Simulation summary

Sc2WC2 (C2/c) | optB88-vdW | density of states within about 0.2 eV of the Fermi level 0.477 states/eV per atom
RhSi (P213), on the lattice of CoSi | LAK | density of states within about 0.2 eV of the Fermi level 0.084 states/eV per atom
Sc4AsSb2Bi (P2/m) | DFT (LDA) | density of states within about 0.2 eV of the Fermi level 0.197 states/eV per atom
MgZrCu4 (F-43m) | r²SCAN+rVV10 | density of states within about 0.2 eV of the Fermi level 0.400 states/eV per atom
TaRuN2 (Pmma) | HSE12+SOC | density of states within about 0.2 eV of the Fermi level 0.203 states/eV per atom
Fe2NiPd (Cmmm) | BLYP | density of states within about 0.2 eV of the Fermi level 0.717 states/eV per atom | mean Fermi velocity 3.994 10⁵ m/s | spin polarisation near the Fermi level -60.62 % | largest spin moment on one atom 2.806 μB
TiNbTaC3 (Imm2) | DFT (PBEsol) | density of states within about 0.2 eV of the Fermi level 0.315 states/eV per atom | shear modulus (Hill average) 219.3 GPa | Young's modulus (Hill average) 532.7 GPa | Drude plasma energy (mean over directions) 6.360 eV | resistivity times mean free path, ρλ (mean over directions) 8.948 10⁻¹⁶ Ω m² | Poisson's ratio (Hill average) 0.215
NiSn4 (I4/mmm), -2.4% biaxial strain in the (001) plane | MN15-L | density of states within about 0.2 eV of the Fermi level 0.430 states/eV per atom
beta-NiMn, +1.5% uniaxial strain along [111] | r²SCAN+rVV10 | density of states within about 0.2 eV of the Fermi level 0.535 states/eV per atom | mean Fermi velocity 4.156 10⁵ m/s | spin polarisation near the Fermi level -39.97 % | largest spin moment on one atom 3.867 μB | energy relative to the unstrained cell 2.486 meV/atom | uniaxial stress, positive in tension 4.404 GPa
Na2NiZnO4 (P2/m) | vdW-DF-C09 | density of states within about 0.2 eV of the Fermi level 0.325 states/eV per atom
Sn2Ge4SiC (Fmm2), +2.4% uniaxial strain along [001] | DFT (r2SCAN) | density of states within about 0.2 eV of the Fermi level 0.035 states/eV per atom | energy relative to the unstrained cell 4.033 meV/atom | uniaxial stress, positive in tension 2.495 GPa
Ti2NiB2 (Cmmm) | DFT (PBEsol) | density of states within about 0.2 eV of the Fermi level 0.643 states/eV per atom | shear modulus (Hill average) 150.5 GPa | Young's modulus (Hill average) 367.2 GPa | Poisson's ratio (Hill average) 0.220 | longitudinal speed of sound in a polycrystal 8.589 km/s | transverse speed of sound in a polycrystal 5.146 km/s
YNiSiN (P4/nmm) | DFT (PBEsol) | density of states within about 0.2 eV of the Fermi level 0.367 states/eV per atom | shear modulus (Hill average) 80.65 GPa | Young's modulus (Hill average) 207.8 GPa | elastic constant C11 212.9 GPa | elastic constant C12 127.3 GPa | elastic constant C13 120.2 GPa
Cu3PSe4 (P-43m) | DFT (r2SCAN) | density of states within about 0.2 eV of the Fermi level 0.313 states/eV per atom
ScTiPt2 (P4/mmm) | DFT (r2SCAN) | density of states within about 0.2 eV of the Fermi level 0.843 states/eV per atom | mean Fermi velocity 3.994 10⁵ m/s | Drude plasma energy (mean over directions) 5.068 eV | Drude plasma energy (in the basal plane) 5.973 eV | Drude plasma energy (along c) 2.390 eV | resistivity times mean free path, ρλ (mean over directions) 9.871 10⁻¹⁶ Ω m²
Ca2Mg2Au4AlGa (C222), -4.5% biaxial strain in the (010) plane, other dimensions held | DFT (LDA) (remark: doubtful) | density of states within about 0.2 eV of the Fermi level 0.403 states/eV per atom
HfNiZn2 (F-43m) | DFT (r2SCAN) | density of states within about 0.2 eV of the Fermi level 0.402 states/eV per atom | mean Fermi velocity 4.124 10⁵ m/s
LiAg2Si (Fm-3m) | rev-vdW-DF2 | density of states within about 0.2 eV of the Fermi level 0.242 states/eV per atom | mean Fermi velocity 10.94 10⁵ m/s
ordered In0.5Al0.5Y2Zn (R-3m) | DFT (r2SCAN) | density of states within about 0.2 eV of the Fermi level 0.560 states/eV per atom
C15 ZrCo2 (Fd-3m), +1.6% uniaxial strain along [001], other dimensions held | hybrid DFT (HSE06) | density of states within about 0.2 eV of the Fermi level 0.861 states/eV per atom
TiV2C2 (R-3m) | r²SCAN+rVV10+SOC | density of states within about 0.2 eV of the Fermi level 0.328 states/eV per atom
MnP-type PdSi, -2% biaxial strain in the (001) plane | DFT (r2SCAN) | density of states within about 0.2 eV of the Fermi level 0.267 states/eV per atom | energy relative to the unstrained cell 8.553 meV/atom | mean in-plane stress, positive in tension -4.697 GPa
RuCo2Ni2 (R-3m), +1.6% biaxial strain in the (0001) plane | HISS | density of states within about 0.2 eV of the Fermi level 0.410 states/eV per atom | spin polarisation near the Fermi level -40.05 % | largest spin moment on one atom 1.870 μB
Ba2HgIn (Fm-3m) | SCAN+rVV10 | density of states within about 0.2 eV of the Fermi level 0.773 states/eV per atom | mean Fermi velocity 4.807 10⁵ m/s